Computed values

Crystal	Case	Functional	Remark	Stable charge q for E_V ≤ E_F ≤ E_C of Si [e]
N dangling bond (backed by two Si) with added H near the interface of nitrided SiO2 on Si(110)	0.2 Å on the silicon side of interface no. 2	HISS	one site in one model; shallow levels aren't counted; a lower structure may be missing	0.00